formula & space group & functional & result \\
\hline
Sn$_4$O$_7$ & P4$_2$/m & DD-RSH-CAM with spin-orbit coupling & calculated difference between the lowest direct and fundamental band gaps (E$_{dir}$ − E$_g$) in DD-RSH-CAM 0.72 eV \\
TiNi$_8$Ga$_3$ & Pmma & r²SCAN & volume per atom 11 Å^3/atom \\